Computed values

According to ωB97X-D3(BJ), gaseous AlO2 (name: aluminium dioxide) has a shortest Al-O distance (center to ligand) of 1.593 Å, a longest Al-O distance (center to ligand) of 1.731 Å and a O-Al-O angle of 180 degrees.

At the PBE0-D3(BJ) level, gaseous [Al(OiPr)3]2 shows a shortest Al-O distance (centre to ligand) of 1.699 Å, a longest Al-O distance (centre to ligand) of 1.829 Å, an intrinsic atomic orbital charge on the central Al of 1.35 e, a Bader charge on the central Al of 2.55 e and a distance between the two central atoms of 2.767 Å.

At the PBE0-D3(BJ) level, gaseous Al(dmap)3 (dmap: 1-dimethylamino-2-propoxo) shows a shortest Al-O distance (centre to ligand) of 1.735 Å, a longest Al-O distance (centre to ligand) of 1.770 Å, a shortest Al-N distance (centre to ligand) of 2.110 Å, a longest Al-N distance (centre to ligand) of 4.043 Å, an intrinsic atomic orbital charge on the central Al of 1.24 e and a Bader charge on the central Al of 2.54 e.

At the ωB97X-D3(BJ) level, gaseous Al(OMe)2⁻ (singlet, anion of: dimethoxoaluminium) shows a shortest Al-O distance (center to ligand) of 1.781 Å, a longest Al-O distance (center to ligand) of 1.803 Å and a O-Al-O angle of 100 degrees.

At the ωB97X-D3(BJ) level, gaseous Al(OiPr)3⁻ (doublet, anion of: triisopropoxoaluminium) shows a shortest Al-O distance (center to ligand) of 1.765 Å, a longest Al-O distance (center to ligand) of 1.772 Å, a smallest O-Al-O angle of 106 degrees and a largest O-Al-O angle of 113 degrees.